| Crystal | Space group | Case | Method | Remark | Hole capture barrier E<sub>b</sub> (classical, CCD, initial charge state q = -1) [eV] | Marcus-theory energy barrier to hole capture, initial charge -1 [eV] |
|---|---|---|---|---|---|---|
| monoclinic HfO2 | P21/c | P on Hf's site, net spin 1 μB at charge 0 and 0 μB at charge -1 | r2SCAN | one charge is never the lowest (negative U); the host also self-traps holes; such barriers missed their lab check, and real ones can be far lower | 0.24 | 0.13 |